Calculated properties

Q: What does MACE-MPA-0 (machine-learned potential) give for hexagonal CsK2 (P6_3/mmc, no. 194) (ε_biax = -1% in the (0001) plane)?
A: The volume is 85.9 Å³ per atom.